We ran DFT-HSE06 on LaYTeO<sub>6</sub> (P2<sub>1</sub>2<sub>1</sub>2<sub>1</sub>) and found that its calculated band-gap energy is 5.2 eV.